Simulation summary

Task: estimate the transition-state theory on r2SCAN+rVV10 result for (1,3-cyclohexadiene)(p-cymene)ruthenium adsorbed on a full inhibitor layer of bis(dimethylamino)dimethylsilane (bound by SiMe2(NMe2)2 + H* → SiC4H12N* + C2H7N; 2.1 per nm²) on a-SiO$_{2}$ with a surface OH coverage of 4.1 per nm² (1.45 nm² cell, gas at 10 Pa) (remark: not checked against measurements; one patch of a glass that a learned potential made; the slab has a lower form; with estimated vibrations).
Answer: log10 of the equilibrium fractional coverage by the intact molecule, ignoring reactions (250 °C) -7.9